DFT results

Calculations on trigonal SrMnO2 (P3m1) with r2SCAN+U yield a volume per atom of 15.6 Å3/atom.
Calculations on orthorhombic PbFeO(BO3) (Pnma) with r2SCAN+U+rVV10 yield a bulk modulus B of 79 GPa.
Calculations on hexagonal PdScTe3 (P63/mmc) with r2SCAN+rVV10 yield a calculated density of 6.58 g/cc, an energy relative to the most stable decomposition products of 71 meV/atom, an E_coh of 4.06 eV atom⁻¹ and a total density of states (TDOS) at E_F of 0.44 per eV per atom.
Calculations on antifluorite Rb2O with r2SCAN yield a G of 11 GPa and a Young's modulus of 28 GPa.
With HSEsol, we obtain for tetragonal CdIn4I4Br2 (P4/mnc) a formation energy from the elements of -0.62 eV atom⁻¹.
With r2SCAN, we obtain for monoclinic La7B (P21/m) a net spin moment of 0.01 Bohr magnetons per atom.
As measured, NiFe2O4 (inverse spinel, Fd-3m) has an ordered moment of 4.73 μB (for Fe, octahedral B site, neutron diffraction). As measured, NiFe2O4 (spinel, Fd-3m) has a saturation magnetisation of 0.339 T (290 K). With r2SCAN+U, we obtain for inverse spinel NiFe2O4 (P4122) a maximum local moment m_max of 3.94 μB, a saturation magnetization of 0.32 T and a min(E_non-FM) − E_FM of -208 meV per magnetic atom.
With r2SCAN+rVV10, we obtain for monoclinic La3BiS3 (Cc) (spin polarisation off) a formation energy from the elements of -2.12 eV atom⁻¹.